Calculated properties

HSE06 hybrid DFT predicts that the (100) surface of Cs2CuAuCl6 (I4/mmm) (3.6 Å film) has an E$_{vac}$ − E$_{VBM}$ of 6.4 eV.
SevenNet-0+D3(BJ) (machine-learned potential) gives the neutral point defect H$_{\mathrm{i}}$ in RbMgIrCl$_{6}$ (P312, trigonal) (vs. pure elements, 27 atoms/cell) a formation enthalpy of 0.0 eV.
HSE06 hybrid DFT gives a (10$\bar{1}$1)-oriented Co$_{2}$CuSn$_{4}$ surface (R$\bar{3}$m, rhombohedral) (7.0-Å-thick slab) (remark: doubtful: it includes the strain energy of another functional's geometry) a γ$_{surf}$ of 1.0 J/m2.
r2SCAN meta-GGA predicts that the neutral point defect C$_{\mathrm{i}}$ in WCrCo$_{2}$ (P4/mmm, tetragonal) (32-site supercell) has a maximum host-atom displacement Δr$_{max}$ of 0.102 angstrom.